First-principles data

formula  symmetry  case  theory  calculated band gap [eV]
monoclinic Ge₃Se₄  No. 12  (110) surface, 3.6-Å-thick slab  hybrid DFT (HSE06)  0.0
orthorhombic BaMg₂O₃  No. 71  -  DFT (PBEsol)  3.1